Simulation summary

Formula  Symmetry  Theory  Result
cubic HfZrCoCu  F-43m, No. 216  r2SCAN  shortest Hf–Co bond length 2.79 Å; shortest Hf–Cu bond length 2.79 Å; shortest Zr–Co bond length 2.79 Å
tetragonal RbAgC2  P4/mmm, No. 123  r2SCAN  calculated E_g 2.81 eV
tetragonal Pd3ZnIn2  P4/mmm, No. 123  r2SCAN  L* 75; a* (CIELAB colour) 21; CIE b* 11; CIE 1976 a,b chroma 24
Zr3C2  Fddd  r2SCAN  L* 71; a* (CIELAB colour) 1; CIE b* 6; CIE 1976 a,b chroma 6
Sc3RhIn2GaGe2  Amm2  r2SCAN  cell volume per atom 18.9 Å³ per atom
tetragonal Ba4MnAs4  P4_2/nmc, No. 137  r2SCAN+rVV10  Ba 5p electron count per atom (filled states) 6.0; occupied Ba 5p band center relative to the Fermi level -13.18 eV; Mn 3d electron count per atom (filled states) 5.5; occupied Mn 3d band center relative to the Fermi level -2.82 eV; As 4s electron count per atom (filled states) 1.8; occupied As 4s band center relative to the Fermi level -9.52 eV
BaSrRu2O8  R-3  r2SCAN  AFM–PM transition temperature T_N 10 K; magnetic transition temperature (MFA) 13 K; θ_CW -1.9 K; spin wave (SW) bandwidth W_SW 4.9 meV; largest spin-wave velocity 1.2 km/s
monoclinic Ba3LaNp2O9  Cm, No. 8  r2SCAN  total magnetic moment per atom 0.00 μB/atom
CuZnF4  C2/c  r2SCAN  energy above the convex hull 34 meV atom⁻¹; crystal binding energy relative to isolated atoms 3.66 eV atom⁻¹; crystallographic density D_x 4.99 g/cm3
monoclinic Mn2Pd2PtAu2  C2/m, No. 12  r2SCAN  (ρλ)_max (worst transport axis) 26.5 ×10⁻¹⁶ Ω m²
tetragonal Mn4Ni5Zn  P4/mmm, No. 123  r2SCAN+SOC  magnetic polarization J (spin only) 1.86 T
rhombohedral CaRuF6  R-3, No. 148  r2SCAN  bulk modulus B 13 GPa